Computed values

Formula, Case, Method, Remark, Result
amorphous In-Zn oxide (In:Zn = 1:1), "In atom (bonded to 6 O at 2.10 to 2.47 Å), defect-free, quenched sample 4", LAK on r2SCAN geometries, "such values missed their lab check, which had only other elements; a learned potential made the glass", C_Q(¹¹⁵In) 178 MHz
amorphous InGaZnO4 (cooled at 270 K/ps), "In atom (bonded to 6 O at 2.03 to 2.39 Å), defect-free, quenched sample 1", r2SCAN, "such values missed their lab check, which had only other elements; a learned potential made the glass", C_Q(¹¹⁵In) -272 MHz; electric field gradient asymmetry parameter 0.63
a-InGaZnO (In:Ga:Zn = 5:1:6), "In atom (bonded to 5 O at 2.04 to 2.30 Å), pristine, quenched model 4", r2SCAN with semicore states, "such values missed their lab check, which had only other elements; a learned potential made the glass; the sign means little, as η is near 1", C_Q(¹¹⁵In) -161 MHz
amorphous In-Ga-Zn oxide (In:Ga:Zn = 2:1:1), "In atom (bonded to 6 O at 2.07 to 2.40 Å), defect-free, quenched sample 7", LAK on r2SCAN geometries, "such values missed their lab check, which had only other elements; a learned potential made the glass", C_Q(¹¹⁵In) -216 MHz
a-InGaZnO (In:Ga:Zn = 3:1:2), "In atom (bonded to 6 O at 2.14 to 2.37 Å), pristine, quenched model 5", LAK on r2SCAN geometries, "such values missed their lab check, which had only other elements; a learned potential made the glass; the sign means little, as η is near 1", C_Q(¹¹⁵In) -182 MHz
a-InGaZnO (In:Ga:Zn = 1:3:2), "In atom (bonded to 6 O at 2.12 to 2.25 Å), pristine, quenched model 3", r2SCAN with semicore states, "such values missed their lab check, which had only other elements; a learned potential made the glass", C_Q(¹¹⁵In) 128 MHz
amorphous InGaO_x (In/Ga = 1/2), "In atom (bonded to 6 O; 2.59 Å from the defect) at interstitial H (charge +1; as a hydroxyl; nearest metals Ga at 2.5 Å, In at 2.6 Å, In at 2.6 Å, In at 2.9 Å and In at 2.9 Å)", HSE06 on r2SCAN geometries, "such values missed their lab check, which had only other elements; a learned potential made the glass; includes a lasting rearrangement of the glass; the sign means little, as η is near 1", C_Q(¹¹⁵In) 219 MHz
a-InGaZnO (In:Ga:Zn = 1:1:2), "In atom (bonded to 6 O; 2.87 Å from the defect) at interstitial H (charge +1; as a hydroxyl; nearest metals Zn at 2.3 Å, Zn at 2.5 Å, Ga at 2.5 Å, In at 2.9 Å and Ga at 3.0 Å)", HSE06 on r2SCAN geometries, "such values missed their lab check, which had only other elements; a learned potential made the glass", C_Q(¹¹⁵In) -270 MHz
amorphous In2O3, "In atom (with a share of the trapped electrons; neighbours O at 2.12, 2.12, 2.14 and 2.20 Å; nearest metal In at 3.04 Å; 2.75 Å from the defect) at interstitial H (charge -1; as a hydroxyl; nearest metals In at 2.6 Å, In at 2.7 Å, In at 2.8 Å, In at 2.9 Å and In at 2.9 Å)", LAK on r2SCAN geometries, "such values missed their lab check, which had only other elements; a learned potential made the glass; it may ionize in a larger cell; metals trap two of the electrons, and in HSE06 such forms are almost never as stable as charge +1; includes a lasting rearrangement of the glass; the sign means little, as η is near 1", C_Q(¹¹⁵In) -110 MHz; electric field gradient asymmetry parameter 0.77
a-InGaZnO (In:Ga:Zn = 3:1:1), "In atom (bonded to 6 O at 2.03 to 2.46 Å), pristine, quenched model 1", LAK on r2SCAN geometries, "such values missed their lab check, which had only other elements; a learned potential made the glass; the sign means little, as η is near 1", C_Q(¹¹⁵In) -301 MHz
amorphous InZnO_x (In/Zn = 1/3), "In atom (bonded to 5 O at 2.07 to 2.39 Å), pristine, quenched model 2", r2SCAN, "such values missed their lab check, which had only other elements; a learned potential made the glass", C_Q(¹¹⁵In) 302 MHz; electric field gradient asymmetry parameter 0.21
a-InGaZnO (In:Ga:Zn = 5:1:3), "In atom (bonded to 6 O at 2.07 to 2.61 Å), pristine, quenched model 2", LAK on r2SCAN geometries, "such values missed their lab check, which had only other elements; a learned potential made the glass", C_Q(¹¹⁵In) -278 MHz
a-InGaZnO (In:Ga:Zn = 2:2:1), "In atom (bonded to 6 O at 2.07 to 2.60 Å), pristine, quenched model 3", LAK on r2SCAN geometries, "such values missed their lab check, which had only other elements; a learned potential made the glass", C_Q(¹¹⁵In) -162 MHz
amorphous In-Ga oxide (In:Ga = 2:1), "In atom (bonded to 4 O; to 5 O without the defect; 2.97 Å from the defect) at interstitial H (charge -1; as H on metal; nearest metals In at 1.9 Å, Ga at 2.4 Å, In at 2.6 Å, Ga at 2.9 Å and In at 3.0 Å)", LAK on r2SCAN geometries, "such values missed their lab check, which had only other elements; a learned potential made the glass; usually not the lowest form at this charge", C_Q(¹¹⁵In) -206 MHz
amorphous In-Ga oxide (In:Ga = 3:1), "In atom (bonded to 5 O; to 6 O without the defect; 2.52 Å from the defect) at an O vacancy holding one H (charge -1; as H on metal; the missing O was bonded to 3 In and 1 Ga; nearest metals In at 2.1 Å, Ga at 2.2 Å, In at 2.5 Å, In at 2.7 Å and In at 3.7 Å)", LAK on r2SCAN geometries, "such values missed their lab check, which had only other elements; a learned potential made the glass; it may ionize in a larger cell; metals trap two of the electrons, and in HSE06 such forms are almost never as stable as charge +1", C_Q(¹¹⁵In) -282 MHz
a-InGaZnO (In:Ga:Zn = 2:1:2), "In atom (neighbours O at 2.10, 2.13, 2.18, 2.34 and 2.46 Å; H at 1.92 Å; nearest metal In at 3.07 Å; 1.92 Å from the defect) at an O vacancy holding two H (charge +2; as one H on metal and a hydroxyl; the missing O was bonded to 2 In and 2 Zn; nearest metals In at 2.2 Å, In at 2.6 Å, Zn at 2.7 Å, Zn at 3.0 Å and In at 3.8 Å)", LAK on r2SCAN geometries, "such values missed their lab check, which had only other elements; a learned potential made the glass; the structure isn't a minimum in HSE06", C_Q(¹¹⁵In) -214 MHz; electric field gradient asymmetry parameter 0.53
a-InGaZnO (In:Ga:Zn = 1:1:4), "In atom (bonded to 5 O; 2.56 Å from the defect) at interstitial H (charge +1; as a hydroxyl; nearest metals Zn at 2.3 Å, Ga at 2.5 Å, Zn at 2.5 Å, In at 2.6 Å and Zn at 2.9 Å)", HSE06 on r2SCAN geometries, "such values missed their lab check, which had only other elements; a learned potential made the glass; includes a lasting rearrangement of the glass", C_Q(¹¹⁵In) 97 MHz
a-InGaZnO (In:Ga:Zn = 3:2:1), "In atom (bonded to 5 O; to 4 O without the defect; 2.76 Å from the defect) at interstitial H (charge -1; as a hydroxyl; nearest metals Ga at 2.4 Å, In at 2.8 Å, In at 2.9 Å, In at 3.1 Å and Ga at 3.1 Å)", HSE06 on r2SCAN geometries, "such values missed their lab check, which had only other elements; a learned potential made the glass; metals trap two of the electrons, and in HSE06 such forms are almost never as stable as charge +1; includes a lasting rearrangement of the glass; the sign means little, as η is near 1", C_Q(¹¹⁵In) 221 MHz
a-InGaZnO (In:Ga:Zn = 4:2:3), "In atom (bonded to 6 O; 3.34 Å from the defect) at interstitial H (charge +1; as a hydroxyl; nearest metals Zn at 2.5 Å, In at 2.6 Å, Ga at 2.6 Å, In at 3.3 Å and Ga at 3.4 Å)", r2SCAN, "such values missed their lab check, which had only other elements; a learned potential made the glass; includes a lasting rearrangement of the glass", C_Q(¹¹⁵In) -207 MHz; electric field gradient asymmetry parameter 0.77
a-InGaZnO (In:Ga:Zn = 1:2:1), "In atom (bonded to 6 O; 3.95 Å from the defect) at interstitial H (charge +1; as a hydroxyl; nearest metals Ga at 2.3 Å, Zn at 2.4 Å, Ga at 2.5 Å, Zn at 2.7 Å and Ga at 2.9 Å)", LAK on r2SCAN geometries, "such values missed their lab check, which had only other elements; a learned potential made the glass", C_Q(¹¹⁵In) 101 MHz
a-InGaZnO (In:Ga:Zn = 1:3:6), "In atom (bonded to 5 O at 2.08 to 2.63 Å), pristine, quenched model 2", r2SCAN, "such values missed their lab check, which had only other elements; a learned potential made the glass", C_Q(¹¹⁵In) 243 MHz; electric field gradient asymmetry parameter 0.66
amorphous In-Ga-Zn oxide (In:Ga:Zn = 4:1:1), "In atom (bonded to 6 O; 2.57 Å from the defect) at interstitial H (charge +1; as a hydroxyl; nearest metals Ga at 2.4 Å, In at 2.6 Å, In at 2.6 Å, In at 2.9 Å and Ga at 3.2 Å)", r2SCAN, "such values missed their lab check, which had only other elements; a learned potential made the glass", C_Q(¹¹⁵In) 216 MHz; electric field gradient asymmetry parameter 0.18